DFT results

r²SCAN gives MgIn2Ga2O7 in P63mc a theoretical density of 6.05 g/cm^3, an energy relative to the most stable decomposition products of 33 meV per atom and a cohesive energy of 4.81 eV/atom.